DFT results

La2Ag3Ga [Pmm2] / r2SCAN meta-GGA / C44 26.6 GPa / C55 18.8 GPa / C66 22.6 GPa
HfNi4Zn8 [I4/mmm] / r2SCAN meta-GGA / mean Bader charge on hafnium atoms 1.63 e / mean Bader charge on nickel atoms -0.43 e / mean Bader charge on zinc atoms 0.01 e
Lu<sub>3</sub>Co [Pnma] / r2SCAN meta-GGA / elastic shear modulus 23.1 GPa / elastic modulus 61.1 GPa / Poisson's ratio ν 0.32 / mass density 10.5 g/cm³ / incompressibility K 57.6 GPa / universal anisotropy 0.89
C<sub>8</sub>H<sub>7</sub>FO<sub>3</sub> [C2] / r²SCAN+rVV10 shifted to the HSE06 gap / refractive index along the b axis at 589 nm 1.53 / 589 nm refractive index along an indicatrix axis inclined at 39° to a 1.76 / refractive index (589 nm, 25° from c) 1.86